First-principles data

crystal	space group	case	measured	method	remark	mean electron mass [electron masses]
spinel Mg2SiO4	-	uniaxial strain ∥ [110]: -2.4%, transverse dimensions constant	-	mBJ	-	0.45
rock-salt KBr	Fm-3m	at 1 GPa	KBr (Fm-3m) at ambient pressure: electron mass = 0.7 m_e (polaron mass, low temperature, cyclotron resonance)	r2SCAN	-	0.38
H2HgSnO4	Pmc21	-	-	r2SCAN	-	0.25
Sc2In3Al2N7	No. 160	ε_[0001] = +0.5%, uniaxial	-	PBEsol	-	0.51
LaBiAl2O6	No. 155	-	-	WC	-	0.32
CdZnW2O8	No. 3	shear strain of +3% between the [001] and [010] directions	-	PBE	-	1.65
Ba2BiTaO6	No. 12	-	-	PBEsol	-	0.45
Li2AsBiO6	No. 146	-	-	PBEsol	-	0.48
wurtzite GaAs	No. 186	uniaxial strain ∥ [11-20]: -2.25%, transverse dimensions constant	unstrained GaAs (zincblende, F-43m): electron mass = 0.068 m_e (300 K)	LDA	-	0.04
YSc2AlN4	No. 139	-	-	revPBE	-	0.27
baddeleyite-type HfO2	-	-1% biaxial strain parallel to (001)	-	PBE	-	1.48
Y6ScInN8	No. 12	ε_[100] = +4.5%, uniaxial	-	PBEsol	doubtful	0.26